According to OFR2, Mo has a density of states within about 0.4 eV of the Fermi level of 0.680 states/eV per atom. According to rev-vdW-DF2, a neutral Sc vacancy (next to 6 Hf and 6 Sc) in Sc7Hf2 (P-31m) (27-atom cell) has a density of states within about 0.4 eV of the Fermi level of 1.628 states/eV per atom. According to r2SCAN meta-GGA, a P substitutional on As (next to 6 Rh and 3 Sc) in trigonal ScRhAs (P31m) (1 out of 9) has a density of states within about 0.4 eV of the Fermi level of 0.636 states/eV per atom. At the HSE06 hybrid DFT level, orthorhombic Zr11TaCo2Ga4 (Amm2) shows a density of states within about 0.4 eV of the Fermi level of 0.807 states/eV per atom. At the DFT (PBEsol) level, As substituting for V in A15 V3Ge (Pm-3n) (1 in 24) shows a density of states within about 0.4 eV of the Fermi level of 1.024 states/eV per atom. At the r2SCAN meta-GGA level, hexagonal Nb2IrCo3 (P6_3/mmc) shows a density of states within about 0.4 eV of the Fermi level of 1.242 states/eV per atom. According to rVV10, trigonal NbW2S3Se3 (P3m1) has a density of states within about 0.4 eV of the Fermi level of 0.274 states/eV per atom. According to DFT (PBEsol), tetragonal HfRhNi2 (P4/mmm) has a density of states within about 0.4 eV of the Fermi level of 0.860 states/eV per atom, a spin polarisation near the Fermi level of -5.59 % and a largest spin moment on one atom of 0.073 μB. According to r2SCAN meta-GGA, a neutral Cu-on-Pt antisite in Pt2Cu3Zn3 (Pmmm) (32-atom cell) has a density of states within about 0.4 eV of the Fermi level of 0.303 states/eV per atom. At the HISS level, a Cu substitutional on Al in 211 MAX phase V2AlC (doped with 12.5% copper) shows a density of states within about 0.4 eV of the Fermi level of 0.406 states/eV per atom. At the HSE06 hybrid DFT level, an As substitutional on Co (site 2 of 2) in C14 TaCo2 (1 out of 24) shows a density of states within about 0.4 eV of the Fermi level of 0.439 states/eV per atom, a spin polarisation near the Fermi level of 18.30 %, a net spin moment of the cell of 49.97 μB and a largest spin moment on one atom of 2.203 μB. According to HSE06 hybrid DFT, a neutral Si-on-As antisite in SrRh6SiAs3 (P-6m2) (33-atom cell) has a density of states within about 0.4 eV of the Fermi level of 0.323 states/eV per atom. At the HSE06 hybrid DFT level, Sc4Ir2Au (R-3m) shows a density of states within about 0.4 eV of the Fermi level of 0.438 states/eV per atom. At the MVS level, Ba2SrInO (P4/mmm) shows a density of states within about 0.4 eV of the Fermi level of 0.517 states/eV per atom. According to r2SCAN-L, monoclinic SrCaN4 (C2) has a density of states within about 0.4 eV of the Fermi level of 0.467 states/eV per atom. According to DFT (PBEsol), a Sn substitutional on Mg (next to 2 Au, 4 Mg and 6 Pt) in monoclinic Mg6Pt5Au (P2/m) (1 out of 12) has a density of states within about 0.4 eV of the Fermi level of 0.265 states/eV per atom. At the BLYP level, a neutral vacant Ca site in tetragonal CaNi4Sb2 (P4_2/mnm) (28-atom supercell) shows a density of states within about 0.4 eV of the Fermi level of 0.852 states/eV per atom. According to DFT-LDA, a Pt substitutional on Rh (site 2 of 3) in orthorhombic La2Rh4AgAs3 (C222) (1 out of 12) has a density of states within about 0.4 eV of the Fermi level of 0.611 states/eV per atom. According to DFT-LDA, a P substitutional on N in trigonal Ta4Al2CN (P-3m1) (1 out of 4) has a density of states within about 0.4 eV of the Fermi level of 0.333 states/eV per atom. At the DFT (PBEsol) level, HfTi2Cr2N5 (R3m) shows a density of states within about 0.4 eV of the Fermi level of 0.472 states/eV per atom, a spin polarisation near the Fermi level of 24.27 % and a largest spin moment on one atom of 2.178 μB. According to r2SCAN meta-GGA, a vanadium substitutional on Sc in rock-salt ScSe (1 out of 16) has a density of states within about 0.4 eV of the Fermi level of 0.592 states/eV per atom, a spin polarisation near the Fermi level of 2.94 %, a net spin moment of the cell of 2.876 μB and a largest spin moment on one atom of 2.619 μB. According to HSE06 hybrid DFT, a neutral vacant Pt site in orthorhombic Y7Pt2Se2 (Imm2) (33-atom supercell) has a density of states within about 0.4 eV of the Fermi level of 0.628 states/eV per atom. According to mBEEF, a neutral vacant Al site in orthorhombic Hf2Ti2Al3 (Cmmm) (28-atom supercell) has a density of states within about 0.4 eV of the Fermi level of 0.645 states/eV per atom. At the DFT (PBEsol) level, a neutral Ti antisite on the Cr site in tetragonal Ti2CrRh (P4/mmm) (32-atom supercell) shows a density of states within about 0.4 eV of the Fermi level of 0.807 states/eV per atom.